Computed values

Compound, System, Method, Remark, Fraction of the band's vibrational character from the assigned motion [%]
a-SiO2 terminated by OH at an areal density of 4.1 nm⁻², "band of the bend of OH bonded to Si (the lower in wavenumber of 2 such; one mode per cell) at the reacting site before the step O-H* + O-Hf(C5H5)(NMe2)2* → (O)2Hf(C5H5)(NMe2)* + HNMe2 (earlier: HfCp(NMe2)3 binds at O-H and loses NMe2 as HNMe2), 1.5 nm² supercell", r²SCAN+rVV10, "one small patch, and a learned potential made the glass", 67
H-terminated Si(100)-(2×1) (one H per dimer atom), "band of the wag of CH2 bonded to C and N (mixed with the umbrella of CH3 bonded to C; one mode per cell) at the reacting site after the step Si-H* + Hf(NEtMe)4 → Si-NEtMe* + HfH(NEtMe)3, 1.2 nm² supercell", r²SCAN+rVV10, the product may have lower forms, 49